First-principles data

Q: What does DFT (r2SCAN) give for barium gold antimonide (BaAu4Sb2) (space group R-3m, #166)?
A: The mean atomic volume is 24.7 Å³ per atom.